DFT results

According to r2SCAN on HSE06 geometries, Ca on Al's site next to Hf on Al's site in wurtzite AlN [P63mc] (charge +1, spin 1/2, about C1 symmetry, nucleus: N with 4 Al at 1.85 to 1.90 Å, 2.76 Å from the atom with the most spin) (remark: in a test radical the isotropic part was over 25% off the all-electron value) has an a<sub>iso</sub>(¹⁴N) of 5.63 MHz and a dipolar hyperfine coupling T of ¹⁴N (A∥ = A<sub>iso</sub> + 2T) of 4.11 MHz.